Simulation summary

clean (110) surface of tungsten, surface W atom (bonded to 10 W, and to Cl and B of the adsorbate; 0.1 Å above the adsorbate-free surface's top heavy atom; one of 3 alike) beside intact adsorbed BCl3, adsorbed at a surface density of 0.88 × 10¹⁴ per cm²
functional: r2SCAN ΔSCF on r2SCAN+rVV10 geometries
remark: its lab check passed, but had no case like this; at best metastable, as a reacted form is lower
core-level W 4f7/2 binding energy (from the Fermi level, calibrated to one measured line): 31.37 eV
core-level W 4f7/2 binding-energy shift (relative to the substrate's own line): -0.02 eV
initial-state part of the W 4f7/2 shift (relative to the substrate's own line): 0.14 eV
final-state (screening) part of the W 4f7/2 shift (relative to the substrate's own line): -0.16 eV